Within DFT-HSE06, Cr on Al's site in alpha-Al2O3 (R-3c) (charge +1, spin 1, about C1 symmetry, nucleus: O with 1 Cr at 1.87 Å and 3 Al at 1.88 to 2.01 Å, 1.87 Å from the atom with the most spin) is found to have a p-projected spin magnetization within the atom's PAW sphere of 0.004 electrons.

Within CCSD(T)//ωB97X-D3(BJ), the gas-phase dissociative electron attachment e⁻ + InMe2(SiCl3) → InMe2⁻ + SiCl3 (remark: not checked against measurements) is found to have a thermochemical threshold Eth(0 K) of 1.53 eV.

Within r2SCAN+rVV10, wurtzite AlN co-doped with Ca (8.33% of cation sites) and Ti (8.33% of cation sites) (ε = +2% (biaxial), (0001) film, Al₄₀Ca₄Ti₄N₄₈ SQS supercell, collective wurtzite-to-wurtzite inversion via the layered-hexagonal geometry) is found to have an average displacement of the anions with respect to the cations of 1.062 angstrom and an effective charge per anion over the polarization reversal path of -3.08 e.

a Si dangling bond (three C back bonds) near the interface of SiO₂ with the polar faces of 4H-SiC (0.8 Å into the 4H-SiC from interface 1, the Si face, (0001), of 4H-SiC against SiO2, total charge 0, reaction: Si• + H2 → Si-H + H) was studied in RPBE (remark: one path at one site in one model; the same calculation in HSE06 missed its lab check), where its asymptotic reaction energy (separated reactants to separated products) equals 1.21 eV.

tin(IV) sulfide (P3̄m1) (1T polytype, uniaxial tension along [101̄0], all other stress components relaxed) was studied in r2SCAN+rVV10, where its relative change in volume ΔV/V0 under 1% tensile strain equals 0.5 %, its relative change in volume ΔV/V0 under 2.5% tensile strain equals 1.1 %, its relative change in volume ΔV/V0 under 5% tensile strain equals 2.0 %, its relative change in volume ΔV/V0 under 7.5% tensile strain equals 2.9 %, its relative change in volume ΔV/V0 under 10% tensile strain equals 3.8 % and its relative change in volume ΔV/V0 under 12.5% tensile strain equals 4.9 %.

the cleavage of the Si–N bond in the silicon nitride model cluster Si(NHSiH₃)₂(NH₂)-NH₂ by aqueous HF₂⁻ in the presence of NH₄⁺ (3 extra explicit H2O, [preassociated etchant] = 1 M, associative alternative to the lowest-energy path found) was studied in PBE0-D3(BJ)/SMD//B3LYP-D4 (remark: this method missed its lab check; ωB97M-V's Si-N barriers are far below those from measured etch rates), where its overall free-energy barrier ΔG‡ (25 °C, largest climb from the reactants or any earlier minimum) equals 30.3 kJ mol⁻¹.

an extra Ag atom in amorphous Ta2O5 (charge +2, mean over cells' lowest sites) was studied in DFT-r2SCAN (remark: this method missed its lab check; a learned potential made the glass), where its shortest interatomic distance from Ag equals 2.10 angstrom.

The band of the C-H stretch of CH3 bonded to N (the higher in wavenumber of 2 such; one mode per cell) at the reacting site after the step SiMe3(NMe2) → SiMe3* + NMe2* on bare monoclinic ZrO2(-111) (1.3 nm² cell) was studied in DFT-PBEsol (remark: such values missed their lab check in r2SCAN+rVV10; the product may have lower forms), where its harmonic frequency equals 2937 1/cm.

An O atom (bonded to 4 In; 3.69 Å from the defect) at an O vacancy (charge +2; the missing O was bonded to 4 In; nearest metals In at 2.2 Å, In at 2.6 Å, In at 2.7 Å, In at 3.1 Å and In at 3.6 Å) in a-In–Ga–Zn–O with cation ratio In:Ga:Zn = 3:1:1 was studied in DFT-r2SCAN (remark: such values missed their lab check; a learned potential made the glass), where its ¹⁷O quadrupolar coupling constant C_Q equals -1.72 MHz and its quadrupolar asymmetry parameter ηQ equals 0.87.

An O atom (bonded to 1 Ga and 2 Zn; 2.96 Å from the defect) at interstitial H (charge +1; as a hydroxyl; nearest metals Ga at 2.4 Å, Ga at 2.5 Å, Ga at 2.6 Å, In at 2.8 Å and Zn at 2.8 Å) in a-In–Ga–Zn–O with cation ratio In:Ga:Zn = 2:3:1 was studied in DFT-r2SCAN (remark: such values missed their lab check; a learned potential made the glass), where its ¹⁷O quadrupolar coupling constant C_Q equals 4.06 MHz and its quadrupolar asymmetry parameter ηQ equals 0.46.

A F_C-Fᵢ pair in 4H-carborundum (at a cubic (k) C lattice site, total spin moment 1 μB in the +1 charge state and 0 μB in the 0 charge state) was studied in HISS (remark: such values missed their lab check), where its Eem for electron capture at q = +1 (vertical, if radiative) equals 0.28 eV, its vertical optical ionization energy, electron to the conduction band, initial charge state 0 equals 0.58 eV, its vertical luminescence energy for valence-band hole capture, initial defect charge 0 equals 3.10 eV and its vertical photoionization energy for hole emission from charge state +1 equals 3.40 eV.

The band of the bend of OH bonded to Si (the highest in wavenumber of 3 such; one mode per cell) at the reacting site after the step O-H* + SiPh(OMe)3 → O-SiPh(OMe)2* + MeOH on α-cristobalite SiO₂(101) slab bearing 4.9 single silanols (≡Si-OH) per square nanometer of surface (supercell cross-section 1.6 nm²) was studied in DFT-PBEsol (remark: not checked against measurements; another conformer than in r2SCAN+rVV10; the product may have lower forms), where its IR band intensity per simulation cell (electric field along the surface normal) equals 7.6 km/mol.

The reaction Al-N + H2 → Al-H + H-N of one molecule with one Al-N bond in Al₃O₃N (amorphous) (at one 1.93 Å bond picked for a low product, with the attacked Al bonded to 2 O and 2 N, and the leaving N to 4 Al at angles of 100°, 107° and 107° to the bond, in the product) was studied in r2SCAN+rVV10 (remark: a learned potential made the glass; other bonds change too), where its r(Al_attacked–N_leaving) equals 3.20 angstrom, its interatomic distance from the attacked Al center to the attacking H of the reacting molecule equals 1.60 angstrom, its d(H_attacking–H_transferred) equals 3.16 angstrom and its internuclear distance r from the migrating H to the leaving-group N equals 1.03 angstrom.

Within DFT-r2SCAN, interstitial H in amorphous In-Mg-O with an In/Mg atomic ratio of 5/1 (sample #2 (145 atoms), Fermi level at the CBM, relative to ½H₂) (remark: a learned potential made the glass; not checked against measurements) is found to have a formation energy at the most stable site in charge state +1 of -1.63 eV and a formation energy at the most stable site in charge state -1 (hydride only at charge -1) of 1.00 eV.

A Ga atom (bonded to 4 O; 3.02 Å from the defect) at interstitial H (charge -1; as a hydroxyl; nearest metals Zn at 2.5 Å, Zn at 2.5 Å, Zn at 2.8 Å, Zn at 2.9 Å and Ga at 3.0 Å) in amorphous ternary oxide containing gallium and zinc in a mole ratio of 1 to 5 was studied in DFT-r2SCAN (remark: not checked against measurements; a learned potential made the glass; metals trap two of the electrons, and in HSE06 such forms are almost never as stable as charge +1; includes a lasting rearrangement of the glass; without the cell's charged background, about 0.2 eV higher per unit of positive charge; with the core hole its sign may differ), where its initial-state ΔBE(Ga 1s) vs. the Ga mean in the defect-free film equals 0.12 eV and its defect-induced initial-state shift in the Ga 1s binding energy of the same atom equals 0.20 eV.

Within r2SCAN on r2SCAN+rVV10 geometries, the reaction Hf-O + H2 → Hf-H + H-O of one molecule with one Hf-O bond in HfAl₂O₅ (amorphous) (for a single typical 2.11 Å bond, target Hf 7-fold coordinated by O, leaving O attached to 2 Al and 1 Hf at 100° and 101° to the bond) (remark: not checked against measurements; a learned potential made the glass; other bonds change too; the search is unsure in glasses with a metal) is found to have an initial-state energy (molecule next to the bond) referenced to the free gas and the bare glass of 1.06 eV.

ZnO (P63mc) with Ge on 2.08% of the Zn sites (8.8×10²⁰ cm⁻³) (periodic array of neutral dopants, at the undoped r2SCAN lattice, site symmetry 3m, no spin-orbit coupling) was studied in DFT-r2SCAN (remark: not checked against measurements), where its EV(doped) − EV(undoped) with the host cores aligned equals -0.021 eV, its spectral weight retained by the valence band edge equals 89 %, its Ge character of the VBM equals 0.0 %, its EC(doped) − EC(undoped) with the host cores aligned equals -0.152 eV, its remaining spectral weight at the bottom of the conduction band equals 96 % and its germanium character of the conduction band edge equals 2.6 %.

A vanadium interstitial in Ta₄N₅ (I4/m) was studied in DFT-r2SCAN (remark: not checked against measurements), where its E_sol(V) vs. bulk V equals -0.06 eV.

An In atom (bonded to 5 O at 2.06 to 2.45 Å) in a-In–Ga–Zn–O with cation ratio In:Ga:Zn = 10:1:1 (defect-free, melt-quenched sample 6) was studied in DFT-r2SCAN (remark: such values missed their lab check, which had only other elements; a learned potential made the glass), where its C_Q(¹¹⁵In) equals 151 MHz and its quadrupolar asymmetry parameter ηQ equals 0.71.

Within PBEsol on rescaled r2SCAN geometries, iodine trapped by the silicon vacancy in iridium monosilicide (Pnma) (remark: not checked against measurements; the lowest interstitial has a host atom off its site, which may take a high barrier to reach; the small cell strains the interstitial, raising its energy) is found to have a log₁₀ cv for 50% I trapping at 100 °C (cv in vacancies per host atom) of -73.4, a log₁₀ cv for 50% I trapping at 400 °C (cv in vacancies per host atom) of -40.5 and a log₁₀ cv for 50% I trapping at 800 °C (cv in vacancies per host atom) of -25.3.

the gas-phase dissociation TeH(NiPr2)⁻ (in loosely held pieces) → Te(NiPr2)⁻ + H was studied in ωB97M-V//ωB97X-D3(BJ) (remark: not checked against measurements), where its energy change on dissociation at 0 K equals 1.73 eV.

one added water molecule (whole or as two hydroxyls) in amorphous In-Ga-Zn oxide (In:Ga:Zn = 1:1:4) was studied in DD-PBE0 (remark: a learned potential made the glass; not checked against measurements, and a related check on crystals missed), where its standard deviation of the dissociation energy into two hydroxyls over sites next to voids equals 0.41 eV.

The recoil ejection of WH from the surface of H/W(110) at a coverage of 1.2 atoms/nm² (collective kick of the WH unit (shared ligands in) along the surface normal, outward, 10 W–W and 2 H–W bonds to the surface, W at −1.10 Å relative to the highest atom, 0.85 nm² cell, 0 K, one 10.74 eV trajectory, departing species = kicked atoms with ligands that went along, minus any shed) was studied in r2SCAN molecular dynamics, where its Δz of the departing fragment at 177.79 fs equals 3.51 angstrom, its Δz of the departing fragment at 239.74 fs equals 4.00 angstrom and its Δz of the departing fragment at 317.54 fs equals 4.50 angstrom.

Within r2SCAN ΔSCF on HSE06 geometries, an O atom (bonded to 3 Si at 1.73 to 1.84 Å; 4.6 Å from the defect's centre; 0.7 Å into the amorphous Si4O5N2 from the interface) at an O vacancy (charge +1; spin moment 1 μB; 4.7 Å into the amorphous Si4O5N2 from the interface) in a stack of (001)Si/Si₄O₅N₂ structure (remark: atoms' shifts narrowly missed their lab check; one small model of the interface; the mean of any spin-split line; atoms move off their sites; a bond of the stack has broken) is found to have an O 1s core-level shift (CLS) referenced to the same atom in the defect-free cell of 2.17 eV.